1. cobalt nickel silicide Co2NiSi6 (space group P-3m1): DFT (PBE) density of states within about 0.2 eV of the Fermi energy 0.236 states/eV per atom
2. CuZr (space group Cm), +1.2% biaxial strain in the (100) plane: DFT (PBE) density of states within about 0.2 eV of the Fermi energy 0.987 states/eV per atom
3. Bi2Te3-type In2Te3 (space group R-3m): DFT-LDA density of states within about 0.2 eV of the Fermi energy 0.320 states/eV per atom
4. Cd (space group Fm-3m): DFT (PBE) density of states within about 0.2 eV of the Fermi energy 0.374 states/eV per atom, elastic stiffness constant C11 65.49 GPa, elastic stiffness constant C12 33.93 GPa, elastic stiffness constant C44 -2.29 GPa
5. Hg2SnSe2Te (space group Immm): DFT (PBE) density of states within about 0.2 eV of the Fermi energy 0.287 states/eV per atom
6. CSi3 (space group P3m1), ε_biax = -1% in the (0001) plane: DFT (r2SCAN) density of states within about 0.2 eV of the Fermi energy 0.160 states/eV per atom, strain energy 1.863 meV/atom, average in-plane stress (tensile positive) -2.228 GPa
7. nickel cadmium aluminum carbide Ni6CdAlC2 (space group P4/mmm), in the Ni6ZnAlC2 lattice: DFT (PBE) density of states within about 0.2 eV of the Fermi energy 0.529 states/eV per atom
8. tungsten zirconium silicide WZrSi2 (space group Pmc2_1): LAK density of states within about 0.2 eV of the Fermi energy 0.498 states/eV per atom